1. M'-YTaO4 (P2/c), Cd_Y defect, 1 in 4: DFT-LDA (remark: doubtful: it includes the strain energy of another functional's geometry) substitution energy 9.40 eV